crystal, space group, case, method, density of states within about 0.4 eV of the Fermi energy [states/eV per atom]
Ti2Ni3, No. 63, "Pt dopant on a Ni site (PtNi) (next to 7 Ni and 5 Ti), 16.7% Pt substitution", OFR2, 0.769